Task: estimate the HSE06 result for RaMgPH (P3m1).
Answer: calculated energy gap 2.68 eV

Task: estimate the r²SCAN result for Ca2Pt2Cd (Immm).
Answer: calculated energy gap 0.00 eV

Task: estimate the B3PW91 result for CO2 (C2).
Answer: calculated energy gap 10.09 eV

Task: estimate the PBEsol result for a (100) thin film of Pd8Ag (about 8 Å thick ({110} on the underlying cubic axes), with Au for the outermost Pd).
Answer: calculated energy gap 0.00 eV

Task: estimate the PBEsol+DMFT result for LaRuFeSi2(1 0 0) surface (I-4m2) (8.2 Å film).
Answer: calculated energy gap 0.00 eV

Task: estimate the HISS result for cubic CaSiO3 perovskite (Pm-3m).
Answer: calculated energy gap 7.32 eV

Q: What does rev-vdW-DF2 give for a 2D form of Sn3S4Se2 (C2/m) (2 layers)?
A: The calculated energy gap is 0.80 eV.

Task: estimate the HSE06 result for SrCu3Ge2(1 1 0) surface (C2/m) (3.9 Å film).
Answer: calculated energy gap 0.00 eV

Task: estimate the LDA result for Au4ZnGe (Fddd).
Answer: calculated energy gap 0.00 eV

Task: estimate the PBEsol result for Ag2Cu3(0001) surface (R-3m) (10.7 Å film).
Answer: calculated energy gap 0.00 eV

Q: What does HSE06 give for a (110) thin film of Sc3RuAg2 (about 9 Å thick (on the ordered crystal's own axes), with Mg for the outermost Ag)?
A: The calculated energy gap is 0.00 eV.

Q: What does r²SCAN give for TiAg4Al (Cmmm)?
A: The calculated energy gap is 0.00 eV.

Task: estimate the HSE06 result for TiTa2Ru4Al(11-20) surface (R-3m) (6.5 Å film).
Answer: calculated energy gap 0.00 eV

Q: What does r²SCAN+D3(BJ) give for ScSb3Se4Te2 (Pm)?
A: The calculated energy gap is 0.80 eV.

Task: estimate the optB86b-vdW result for U4B3C5 (Pmm2).
Answer: calculated energy gap 0.00 eV

Task: estimate the PBEsol result for Mo3Ag(0 1 0) surface (Cmmm) (6.5 Å film).
Answer: calculated energy gap 0.00 eV

Task: estimate the PBEsol+D3 result for the (11-20) surface of CsBrF6 (R-3m) (14.4 Å film).
Answer: calculated energy gap 3.48 eV

Task: estimate the BEEF-vdW result for GdPdIn (P-62m).
Answer: calculated energy gap 0.00 eV

Task: estimate the HSE06 result for Ba5Ag(1 1 0) surface (P4/mmm) (11.7 Å film).
Answer: calculated energy gap 0.00 eV

Task: estimate the r²SCAN result for In3P2Sb (Pmm2).
Answer: calculated energy gap 0.15 eV

Experiment gives bulk Cr2B (tetragonal, I4/mcm) a band gap of 0 eV (metallic, no gap).
Task: estimate the PBEsol result for the (100) surface of Cr2B (I4/mcm) (5.1 Å film).
Answer: calculated energy gap 0.00 eV

Task: estimate the HISS result for a (110) film of BaCaZn (about 11 Å thick, with Sr for the outermost Ba).
Answer: calculated energy gap 0.00 eV

Q: What does PBEsol give for the (100) surface of Cs2PdI2Cl4 (I4/mmm) (8.0 Å film)?
A: The calculated energy gap is 1.18 eV.

Task: estimate the HSE06 result for Ca2AgAuAs2(11-20) surface (P-6m2) (6.6 Å film).
Answer: calculated energy gap 0.65 eV